Computed values

crystal, symmetry, case, functional, remark, result
bare rutile SnO2(110) after adsorption of 4.7 H per nm², -, "reaction H(g) → H(surface), surface area of 1.29 nm² per cell", r2SCAN+rVV10, "not checked against measurements; a rebuilt layer, which a real surface needn't reach; electrons probably enter the slab's conduction band, so it's sensitive to the cell and method; sensitive to the slab's thickness", mean energy change of the reaction on going from zero to this coverage -3.14 eV
amorphous In-Zn-O with In:Zn = 1:2, -, "O atom (of a hydroxyl; neighbours Zn at 1.99 Å (which has 4 O), In at 2.23 Å (6 O), In at 2.35 Å (5 O); H at 0.980 Å; 0.98 Å from the defect) at interstitial H (charge -1; as a hydroxyl; nearest metals Zn at 2.2 Å, Zn at 2.2 Å, Zn at 2.6 Å, In at 2.7 Å and In at 2.9 Å)", r2SCAN, "not checked against measurements; a learned potential made the glass; it may ionize in a larger cell; metals trap two of the electrons, and in HSE06 such forms are almost never as stable as charge +1; without the cell's charged background, about 0.2 eV higher per unit of positive charge; with the core hole its sign may differ", initial-state O 1s core-level shift (CLS) from the mean O binding energy in the defect-free film 0.90 eV; defect-induced initial-state shift in the O 1s binding energy of the same atom 1.07 eV
wurtzite GaN, P63mc, "Sc on Ga's site next to Zn on Ga's site, charge 0, spin 1/2, about Cs symmetry", PBEsol on HSE06 geometries, -, net unpaired spin on all gallium atoms combined 0.00 electrons; net unpaired spin on all nitrogen atoms combined 0.95 electrons; net unpaired spin on all scandium atoms combined 0.01 electrons; net unpaired spin on all zinc atoms combined 0.04 electrons
a Si dangling bond (backed by three Si) near the interface of SiO2 on Si(001), -, "0.7 Å into the Si from interface 2, total charge 0, reaction: Si• + H2 → Si-H + H", LC-ωPBE, one path at one site in one model; an end point may not be fully relaxed; the same calculation in HSE06 missed its lab check, "reaction energy referenced to isolated reactants, with the products fully separated 0.98 eV"
a Si dangling bond (backed by two Si and one O) with added H near the interface of Al-doped HfO2/SiO2 on Si(001), -, "0.5 Å into the Si from interface 4, the lower (001) face of Si against SiO2", r2SCAN, one site in one model; this method missed its lab check, "equilibrium Si-H bond length, charge state 0 1.487 Å; silicon–hydrogen harmonic stretching wavenumber, charge state 0 2185 cm-1; anharmonic silicon-hydrogen stretching wavenumber, charge 0 2116 cm-1; harmonic Si-D stretch wavenumber at charge state 0 1572 cm-1; ν_anh(Si-D), charge 0 1536 cm-1"
InGaZnO4 in the amorphous state, -, "reaction Ga-O + CH3OH → Ga-OCH3 + H-O of one molecule with one Ga-O bond, one site chosen for a low-lying TS, bond length 1.91 Å, attacked Ga neighbors: 5 O, leaving O neighbors: 2 Ga + 1 In, angles to the bond: 104°, 105°", transition-state theory on r2SCAN+rVV10, "not checked against measurements; a learned potential made the glass; other bonds change too; may be several orders of magnitude too high; the search is unsure in glasses with a metal; includes the molecule's move from another atom, where it may react more easily; rough, as the saddle's unstable mode wasn't resolved; no tunnelling or back reaction", "lg k at 25 °C (rate constant k in s⁻¹, reactant molecule already beside the bond) 10.5"
amorphous In-Ga-O with In:Ga = 1:5, -, "O atom (of a hydroxyl; neighbours Ga at 1.95 Å (which has 4 O), Ga at 2.24 Å (5 O), In at 2.24 Å (6 O); H at 0.995 Å; 0.99 Å from the defect) at interstitial H (charge +1; as a hydroxyl; nearest metals Ga at 2.4 Å, Ga at 2.5 Å, Ga at 2.6 Å, In at 2.8 Å and Ga at 2.8 Å), spectral broadening 1 eV, measured ZnO peak used as the energy calibration standard", r2SCAN with half a core hole, not checked against measurements; a learned potential made the glass, peak absorption cross section at the oxygen K edge (1st peak out of 2) 0.77 Mb; X-ray absorption cross-section σ at the 2nd of 2 O K-edge peaks 1.61 Mb
Mo, Im-3m, "Ar on Mo's site at the 1/2⟨111⟩ 71° mixed dislocation, Burgers vector 1/2⟨111⟩, line along ⟨111⟩, glide plane (110), one defect per 8.1 Å of line", PBEsol, -, nearest-neighbor distance of Ar in the bulk 2.73 Å; Löwdin charge of Ar in the bulk 0.43 e
"Li/B co-doped zinc-blende ZnO (8.33% Li and 8.33% B, as fractions of cation sites)", -, "fully relaxed Zn40Li4B4O48 supercell, one special quasi-random structure", PBEsol, not checked against measurements, a-axis lattice constant 4.460 Å
gas-phase dissociative ionization e⁻ + Y(NH2)(OEt)2 → Y(NH2)(OEt)⁺ + OEt + 2 e⁻, -, -, r2SCAN-D4//ωB97X-D3(BJ), not checked against measurements; a structure keeps a stray imaginary mode, thermodynamic energy threshold E_thr at 0 K 9.91 eV
theta-alumina, -, "V_Al–H_i complex, charge 0, spin 1, on the Al site with 4 O at a mean 1.77 Å, about C1 symmetry, nucleus: O with 3 Al at 1.80 to 1.94 Å, 3.05 Å from the atom with the most spin", HSE06, -, smallest-magnitude principal value of the ¹⁷O hyperfine tensor 15.8 MHz; ¹⁷O HFC principal value Aii (second largest in magnitude) 16.5 MHz; largest-magnitude principal value of the ¹⁷O hyperfine tensor -108 MHz; core spin-polarisation contribution to A_iso(¹⁷O) 35.0 MHz
amorphous In-Zn oxide (In:Zn = 5:1), -, "O atom (bonded to 2 In and 1 Zn; 1.77 Å from the defect) at interstitial H (charge +1; as a hydroxyl; nearest metals Zn at 2.3 Å, In at 2.4 Å, In at 2.4 Å, In at 2.6 Å and In at 3.7 Å)", r2SCAN, "not checked against measurements; a learned potential made the glass; without the cell's charged background, about 0.2 eV higher per unit of positive charge; with the core hole its sign may differ", initial-state O 1s core-level shift (CLS) from the mean O binding energy in the defect-free film -0.17 eV; defect-induced initial-state shift in the O 1s binding energy of the same atom 0.30 eV
zinc-blende CdS, F-43m, "Rh on Cd's site, with the pure elements as reservoirs", r2SCAN with HSE06 band edges, not checked against measurements, "defect formation energy with EF halfway between the VBM and CBM 2.28 eV; energetically most favorable charge state, Fermi level halfway between VBM and CBM 0.00 e"
amorphous Ga-Zn-O with Ga:Zn = 1:2, -, "O atom (bonded to 1 Ga and 2 Zn; 2.77 Å from the defect) at an O vacancy with one H 4.0 Å away (charge -1; as H on metal; the missing O was bonded to 1 Ga and 2 Zn; the metals nearest to the vacant site are Zn at 1.4 Å, Zn at 1.7 Å, Ga at 2.1 Å, Ga at 3.1 Å and Zn at 3.2 Å)", r2SCAN, "not checked against measurements; a learned potential made the glass; metals trap two of the electrons, and in HSE06 such forms are almost never as stable as charge +1; without the cell's charged background, about 0.2 eV higher per unit of positive charge; with the core hole its sign may differ", initial-state O 1s core-level shift (CLS) from the mean O binding energy in the defect-free film -0.39 eV; defect-induced initial-state shift in the O 1s binding energy of the same atom 0.13 eV
monoclinic hafnium oxide, "P21/c, no. 14", "C_O–V_O complex, 4-fold Hf-coordinated O site (mean distance 2.20 Å) and 3-fold Hf-coordinated O site (mean distance 2.08 Å), total magnetic moment 0 μB for q = +2 and 1 μB for q = +1, metastable configuration for q = +2", HISS, one charge is never the lowest (negative U); a lower electronic state was found; one vibration describes it poorly; such values missed their lab check, "Huang–Rhys factor on the q = +2 potential energy surface, starting from the q = +1 structure 42; accepting-mode phonon energy ħΩ for charge state +2, along the +2/+1 configuration coordinate 35 meV; Huang–Rhys factor on the q = +1 potential energy surface, starting from the q = +2 structure 100; accepting-mode phonon energy ħΩ for charge state +1, along the +2/+1 configuration coordinate 33 meV"
oxygen vacancy with incorporated hydrogen near the interface between amorphous SiO2 and the amorphous InGaZnO4 beneath it, -, "depth in a-SiO2 = 5.6 Å, relative to interface 2", HSE06, one site in one model; not checked against measurements, "E_bind (> 0 if bound) relative to interstitial H 4.1 Å into amorphous SiO2, EF at CBM (a-InGaZnO4) -0.07 eV"
"Si(100)-(2×1), with one Br on each dimer atom", -, "etch step (*Si)2SiBr2 + Br(g) → (*Si)SiBr3 + *Si• (Br• breaking the Si-Si back bond; once the site has reacted with 1 Br2), 1.18 nm² cell", RPBE//r2SCAN+rVV10, not checked against measurements; includes the strain of a crowded layer; one ligand starts as a bridge to another atom; other bonds change too; without the halogen atom's spin-orbit coupling, reaction energy from the separated reactants to the product -0.55 eV
low-cristobalite SiO2(101) carrying 4.9 single (Q³) SiOH groups per 100 Å², -, "reaction O-SiHCl2* + OH → O-SiCl2* + H2O (hydrogen abstraction by a radical; following O-H* + SiHCl3 → O-SiHCl2* + HCl; the grafted Si is bonded to one O of the surface), in-plane supercell area of 1.63 nm²", transition-state theory on HSE06-D3(BJ)//r2SCAN+rVV10 with a CCSD(T) cluster correction, not checked against measurements; a higher saddle may lie on the way; depends by tenths of an eV on whether the radical is hydrogen-bonded; depends on whether the radical takes a hydrogen bond; the saddle covers only a later part of the step, log10 k_forward in s⁻¹ out of the initial state at 300 °C -1.3; log10 k_forward in s⁻¹ out of the initial state at 400 °C 0.6
H in place of one Ir atom in the top plane of the Ir(100) surface, -, "H sits at the side of the vacancy, whose formation is included", BEEF-vdW on rescaled rev-vdW-DF2 geometries, "the same calculation in rev-vdW-DF2 missed its lab check on pure metals; the real surface reconstructs, unlike this one; metastable, as the impurity lies lower away from the site", substitutional formation energy of H on the Ir site relative to ½ H2(g) and bulk Ir 0.97 eV; energy of the impurity at this site relative to the same kind of site 3.8 Å deep (negative means more stable here) -1.22 eV
Ga2O3 in the amorphous state, -, metal atom (of those within 4 Å) whose 1s level changes most at interstitial H (charge +1), r2SCAN ΔSCF, "not checked against measurements; a learned potential made the glass; without the cell's charged background, about 0.2 eV higher per unit of positive charge; some sites include a lasting rearrangement of the glass", "mean shift in Ga 2p core-electron binding energy (ΔCEBE) across 31 sites where the atom is gallium, measured from that element's average in the defect-free film 0.27 eV; Ga 2p XPS binding-energy shift from the element's average in the defect-free film (lowest of 31 sites occupied by Ga) -0.46 eV; Ga 2p core-level binding energy shift relative to the Ga average in the defect-free film (maximum over 31 sites where the atom is Ga) 0.78 eV; avg. ΔBE(Ga 2p) (14 sites bonded to 4 O, vs. mean Ga BE of the defect-free film) 0.40 eV; avg. ΔBE(Ga 2p) (14 sites bonded to 5 O, vs. mean Ga BE of the defect-free film) 0.22 eV; avg. ΔBE(Ga 2p) (3 sites bonded to 6 O, vs. mean Ga BE of the defect-free film) -0.11 eV"
RuF5* → RuF4* + F* on Ru(0001) already carrying 4.9 × 10¹⁴ C2H5/cm², -, in-plane cell area 1.02 nm², harmonic transition-state theory on r2SCAN+rVV10//rev-vdW-DF2, "the same calculation in rev-vdW-DF2 missed its lab check on clean surfaces' barriers; the layer rearranges into a higher form than its reference, and a lower one may exist; the layer has a lower arrangement that the search missed; the search may have missed a lower arrangement of the layer; may be too fast, as any rise to the separated fragments isn't counted; further bonds break past the saddle", log10 of the forward rate coefficient in s⁻¹ at 200 °C 8.8; log10 of the forward rate coefficient in s⁻¹ at 300 °C 9.6; log10 of the forward rate coefficient in s⁻¹ at 400 °C 10.2
bimolecular gas-phase exchange ReCl5 + Al(CH3)3 → Re(CH3)Cl4 + Al(CH3)2Cl, -, -, PW6B95-D3(BJ)//ωB97X-D3(BJ), not checked against measurements; a far lower saddle may exist; strong spin-orbit coupling is left out, "ΔHTS (T = 298 K, triplet, step 2/2, rel. to separated reactants) -68.0 kJ mol⁻¹"
gas-phase dissociation SeH(NEt2) → SeH + NEt2, -, -, r2SCAN-D4//ωB97X-D3(BJ), not checked against measurements, bond dissociation energy (BDE) at 0 K 1.79 eV
InF3(01-12), -, "reaction In* + 3 F* + Htfac(g) → In vacancy + InF2(tfac)(g) + HF(g) (tfac = trifluoroacetylacetonate) at a top In atom (originally bonded to 6 F), surface area of 1.17 nm² per cell", RPBE//r2SCAN+rVV10, r2SCAN+rVV10 missed its lab check on which materials etch, overall ΔE per removed atom 2.82 eV